1. gas-phase dissociative electron attachment e⁻ + Al(MeCp)Me → Al(MeCp) + CH3⁻: PBE0-D3(BJ)//ωB97X-D3(BJ) (remark: not checked against measurements) thermochemical threshold at 0 K 1.21 eV
2. reaction Mg(SH)(g) + e⁻ → Mg⁺(g) + SH⁻(g) + e⁻: ωB97M-V//ωB97X-D3(BJ) (remark: not checked against measurements) thermochemical threshold at 0 K 7.25 eV